DFT results

At the HSE06 on r²SCAN geometries level, a Ga atom (bonded to 4 O at 1.79 to 1.87 Å) in amorphous InGaZnO4 (cooled at 3 K/ps) (defect-free, quenched sample 5) (remark: such values missed their lab check; a learned potential made the glass) shows a ⁷¹Ga NMR quadrupolar coupling parameter C_Q of 22.5 MHz. At the r2SCAN level, interstitial C at the intrinsic stacking fault on (111) in Ir (Fm-3m) (remark: not checked against measurements) shows an E_seg at the most favorable fault site, negative for attraction to the fault of 0.126 eV and an E_seg at the most stable site near the fault, negative for binding of 0.020 eV. According to r2SCAN, an In atom (bonded to 5 O; to 4 O without the defect; 2.64 Å from the defect) at interstitial H (charge -1; as a hydroxyl; nearest metals In at 2.6 Å, In at 2.7 Å, In at 2.8 Å, In at 2.8 Å and In at 3.1 Å) in In₂O₃ in the amorphous phase (remark: not checked against measurements; a learned potential made the glass; it may ionize in a larger cell; metals trap two of the electrons, and in HSE06 such forms are almost never as stable as charge +1; includes a lasting rearrangement of the glass; without the cell's charged background, about 0.2 eV higher per unit of positive charge; with the core hole its sign may differ) has an initial-state In 1s core-level shift (CLS) from the mean In binding energy in the defect-free film of 0.02 eV and an initial-state In 1s core-level binding energy shift relative to the same atom in the defect-free structure of -0.32 eV. According to r²SCAN+rVV10, polar orthorhombic HfO₂ whose cation sites are 12.5% Al and 6.25% Ti, with 3.12% of the O sites vacant to compensate (zero stress, one Hf₂₆Al₄Ti₂O₆₂ special quasirandom structure (SQS)) (remark: the polar phase is strongly distorted) has a mean static relative permittivity at constant strain of 26.8, an ε_a at fixed strain (static, long axis) of 19.3, a static dielectric tensor component ε_22 at constant strain of 25.7 and an ε_33^S (static, polar axis c) of 35.3. At the RPBE at r²SCAN's lattice level, a C(O)-C(Si) pair in alpha-quartz silica (P3₂21, no. 154) (q = +2, point group C1) shows an average C–O bond length over 2 bonds to one of the two C atoms in the defect of 1.270 Å and a d_min(C–O) at the defect of 1.262 Å. At the LAK on r²SCAN geometries level, an O atom (bonded to 2 In and 2 Ga; 3.67 Å from the defect) at interstitial H (charge -1; as H on metal; nearest metals Ga at 1.8 Å, In at 2.0 Å, In at 2.7 Å, In at 3.0 Å and Ga at 3.0 Å) in amorphous In-Ga-Zn oxide (In:Ga:Zn = 2:2:1) (remark: such values missed their lab check; a learned potential made the glass; usually not the lowest form at this charge) shows a C_Q(¹⁷O) of -2.36 MHz. At the HSE06 on r²SCAN geometries level, an In atom (neighbours O at 2.08, 2.09, 2.14 and 2.31 Å; H at 2.07 Å; nearest metal Ga at 2.95 Å; 1.93 Å from the defect) at an O vacancy holding one H (charge 0; as H on metal; the missing O was bonded to 1 In and 2 Ga; nearest metals Ga at 1.9 Å, In at 1.9 Å, Ga at 2.1 Å, Ga at 3.1 Å and Ga at 3.6 Å) in a-InGaZnO (In:Ga:Zn = 2:3:1) (remark: not checked against measurements; a learned potential made the glass; this method's Ga and In couplings were 30 to 70% too small in two measured radicals; the isotropic part lacks core polarization; this form is never the stable one in HSE06) shows an a_iso(¹¹⁵In) of 1437 MHz, a principal value of A(¹¹⁵In) with the smallest magnitude of 1395 MHz, a principal value of A(¹¹⁵In) with the second-largest magnitude of 1400 MHz and a ¹¹⁵In A-tensor principal value (largest by absolute value) of 1516 MHz. According to PBEsol, a random distribution of Ir on the Si sublattice of IrSi (iridium monosilicide) (Pnma, no. 62) (Si-site fraction 6%, overall site fraction 3.0/100) (remark: a cell changed shape, which a film might not allow) has a shortest Si–Si distance of 2.61 Å, a minimum Si–Ir nearest-neighbor distance of 2.33 Å and a shortest Ir–Ir distance of 2.46 Å. According to r2SCAN, polar orthorhombic HfO₂ whose cation sites are 6.25% Y and 3.12% Si, with 1.56% of the O sites vacant to compensate (zero stress, one Hf₂₉Y₂SiO₆₃ special quasirandom structure (SQS)) has a mean static relative permittivity at constant strain of 21.9, an ε_a at fixed strain (static, long axis) of 19.0, a static dielectric tensor component ε_22 at constant strain of 23.5 and an ε_33^S (static, polar axis c) of 23.3. At the RPBE on r²SCAN geometries level, aluminum hopping between interstitial positions in W₂N (ditungsten nitride) (I4₁/amd, no. 141) (remark: not checked against measurements; the host's order may not be its lowest; a lower, wholly distorted structure isn't counted) shows a migration barrier in all three dimensions of 1.20 eV, an E_sol of Al at the highest saddle point (μ_Al = E_bulk) of 7.10 eV, a true interstitial energy above the ground-state configuration on a host lattice site of 0.22 eV and a diffusion barrier between interstitial sites, excluding paths that rest on a host atom's site of 0.98 eV. At the rev-vdW-DF2 level, the cyclic adsorbate cyclo[C(CCH₂)CHCH(O)CHCH] on a Ru(101̄1) slab shows a q_Bader(ads) of -1.25 e, an adsorption-induced work function shift Δφ for a surface area of 0.93 nm² per adsorbate of -0.94 eV and a harmonic ν_max of the adsorbate of 3070 cm⁻¹. At the RPBE//rev-vdW-DF2 level, CH₂CHCH(a) → CHCHCH(a) + H(a) on the Al-terminated (100) face of RuAl (remark: not checked against measurements) shows an energy change of the surface reaction, each species adsorbed on its own of 0.18 eV. At the r2SCAN level, LiRhIn₂ (Fm3̄m, no. 225) (crystal structure from r2SCAN) shows a ρλ at constant λ of 9.47 ×10⁻¹⁶ Ω m². According to transition-state theory on ωB97M-V//r²SCAN+rVV10, the reaction Mo(CO)6 → Mo(CO)5* + CO at a full inhibitor layer of butyltrihydroxysilane (bound by Si(nBu)(OH)3 + NH2* → SiC4H11O3* + NH3; 3.4 per nm²) on NH₂/NH-terminated amorphous Si₃N₄ (4.3 NH₂/nm², 4.3 NH/nm²) (at a gas pressure of 10 Pa, in a 1.16 nm² simulation cell) (remark: not checked against measurements; from a constrained structure, not a true saddle; its edge-sharing tetrahedra may be unusually reactive; one patch of a glass that a learned potential made; the slab has a lower form; with estimated vibrations) has a log10 k_fwd (k_fwd in s⁻¹, adsorbed reactant) at 250 °C of -27.7. At the ωB97X-D3(BJ) level, the product complex for the gas-phase ligand-exchange reaction TiF₄ + SiH(CH₃)₃ → TiHF₃ + SiF(CH₃)₃ (spin singlet) shows an entropy change from the isolated reactants at 298 K and 1 bar of -134.4 J/(mol K) and a sum of Hirshfeld charges on the atoms of the first reactant of -0.20 e. According to LAK with a full core hole on r²SCAN geometries, an O atom (neighbours Ga at 1.95 Å (which has 5 O), In at 2.05 Å (5 O), In at 2.15 Å (6 O), In at 2.35 Å (4 O); 2.9 Å from the defect) at an O vacancy (charge 0; the missing O was bonded to 3 In and 1 Zn; nearest metals Zn at 1.6 Å, In at 1.9 Å, In at 2.5 Å, In at 2.9 Å and In at 3.1 Å) in a-InGaZnO (In:Ga:Zn = 3:1:2) (1 eV line broadening, absolute energy scale set by the measured peak of ZnO) (remark: such values missed their lab check; a learned potential made the glass; it may ionize in a larger cell) has an O K-edge XANES onset energy at σ = 0.25 Mb of 531.89 eV, a spectral centroid E_c of the oxygen K-edge absorption in the range 528 to 548 eV of 538.56 eV, an energy position of peak 1 of 4 in the O K-edge X-ray absorption near-edge structure of 534.2 eV, a photon energy of O K-edge absorption peak 2 of 4 of 536.4 eV, an O K-edge XAS peak energy E_peak (3rd of 4) of 539.4 eV and a 4th peak energy in O K-XANES (of 4 peaks) of 543.8 eV.